crystal; space group; system; theory; remark; result
Mg7CaO8; P3m1; -; r2SCAN+D3(BJ); -; calculated lowest direct bandgap 4.061 eV
BeKSb; P63/mmc; -; DFT-HSE06; -; calculated lowest direct bandgap 1.684 eV
ordered CdS0.5Se0.25Te0.25; Amm2; -; DFT-HSE06; -; enthalpy of formation -0.70 eV/atom
CaF2-type CoSi2; -; +2% biaxial strain in (001), no Poisson relaxation; DFT (LDA); -; "density of electronic states g(E) within roughly 0.2 eV on either side of the Fermi level 0.357 states/eV per atom; average Fermi velocity 7.288 10⁵ m/s; strain energy 12.84 meV/atom; average in-plane stress (σxx + σyy)/2 (tensile > 0) 7.771 GPa"
InCsCl3; R-3; -; DFT-r2SCAN; -; maximum phonon frequency at Γ (simulation cell) 259.0 1/cm
ordered Sn0.5Ge0.5; P3m1; +1.5% biaxial strain in (11-20), no Poisson relaxation; DFT-PBEsol; without LO-TO splitting; maximum zone-center phonon frequency (no LO-TO splitting) 237 1/cm
Pt3Co3Ru3VTa2; P-1; -; r2SCAN+rVV10; -; enthalpy of formation -0.35 eV/atom
ordered In0.8Ga0.2P0.6Sb0.4; R3m; pressure: 2 GPa; DFT-PBEsol; -; lowest optical-branch frequency at the BZ center (negative for an imaginary mode) 24.69 1/cm
ordered Sn0.25Si0.75; Pmma; uniaxial strain ∥ [001]: -1%; DFT-r2SCAN; -; "cell parameter a 4.004 Å; b lattice parameter 4.060 Å; cell length c 11.41 Å; ρ 3.633 g/cm³; average distance from each atom to its closest neighbor 2.427 Å; min. Si–1NN distance 2.384 Å"
AlNiCrTi; F-43m; uniaxial strain ∥ [001]: -1.2%; DFT-r2SCAN; -; "ρ 5.516 g/cm³; average distance from each atom to its closest neighbor 2.628 Å; min. Ni–1NN distance 2.628 Å; longest Ni bond length in the first coordination shell 2.628 Å; average lateral strain 0.480 %"
ordered Ga0.6Al0.4P0.4Sb0.6; R3m; +2.25% shear deformation between [11-20] and [1-100]; DFT-PBEsol; without LO-TO splitting; maximum zone-center phonon frequency (no LO-TO splitting) 410 1/cm
NiNbTi; Fmmm; -; SevenNet-l3i5 (machine-learned potential); -; enthalpy of formation -0.28 eV/atom
AuSr2; I4/mmm; -; rMS-RPBEl; -; volume 37.5 Å³/atom
Li2InAlSe3S; Cm; -; DFT-r2SCAN; -; electron effective mass m* 0.24 m_e
AgMgBaGe2; I-4m2; -; PET-OMAD-S (machine-learned potential); -; "second-order elastic constant C44 44.63 GPa; VRH Poisson's ratio 0.229; polycrystalline longitudinal sound velocity 4.114 km s⁻¹; transverse acoustic velocity vT in polycrystalline form 2.440 km s⁻¹; elastic Debye temperature θD 283.4 K"
VPt; Cmmm; -; DFT-r2SCAN; -; "density of electronic states g(E) within roughly 0.2 eV on either side of the Fermi level 0.866 states/eV per atom; average Fermi velocity 3.096 10⁵ m/s"
Mo6GeSi2; P-62m; -; DFT-HSE06; -; volume 14.6 Å³/atom
Al5Ag; Pmmm; -; DFT-HSE06; -; volume 16.6 Å³/atom
MoHfS4; C2/c; -; rVV10; -; enthalpy of formation -1.14 eV/atom
Pb6S2TeSe3; Cm; -; DFT-r2SCAN; -; "maximum phonon frequency at Γ (simulation cell) 196.4 1/cm; formation energy referenced to the P-3m1 phases of Pb3STe2 and Pb3SSe2 6.516 meV/atom"
BaSiP2O8; C2/m; -; DFT-r2SCAN; -; volume 12.5 Å³/atom
ordered Nb2In0.5Ga0.5; C2/m; -; DFT-HSE06; -; calculated VBM–CBM gap 0.00 eV
ordered Ga0.5Al0.5P; P2/m; -; DFT-r2SCAN; -; volume 20.7 Å³/atom
HgSiF6; R-3; on the lattice of HgGeF6; PBEsol+D3; -; calculated VBM–CBM gap 3.15 eV